DFT results

crystal	symmetry	system	functional	result
pseudocubic Si3P4	P-43m	Al_Si defect, in the growth limit that most favours this defect	r²SCAN with HSE06 band edges	E_form at the VBM (q = 0) 1.40 eV; E_form at the VBM (q = -1) 1.43 eV
WSb2O6	P-1	Sb vacancy, site 2i at 0.42 0.37 0.33, in the growth that favours it most	r²SCAN with HSE06 band edges	E_form at the VBM (q = +1) 3.12 eV; E_form at the VBM (q = 0) 4.33 eV; E_form at the VBM (q = -1) 5.05 eV; E_form at the VBM (q = -3) 7.49 eV